Simulation summary

CaYScTe<sub>2</sub>Se<sub>2</sub> [No. 10] / PET-OMat-S+D3(BJ) (machine-learned potential) / volume: 28.5 Å³/atom
TiCoNiSi<sub>6</sub> [No. 156], Co<sub>Si</sub><sup>×</sup> center (next to 3 Co, 6 Si and 1 Ti), 36-atom cell, from the pure elements / AM05 (remark: doubtful: it includes the strain energy of another functional's geometry) / formation energy: 1.03 eV
In<sub>4</sub>TeSe<sub>2</sub>S [No. 156], Va<sub>In</sub><sup>×</sup> center (site 1 of 4), 32-atom cell, from the pure elements / PBE+D3(BJ) / formation energy: 2.74 eV
MgCd2C3N6 [C2/m] / mBJ (remark: doubtful) / mean electron effective mass: 0.97 m_e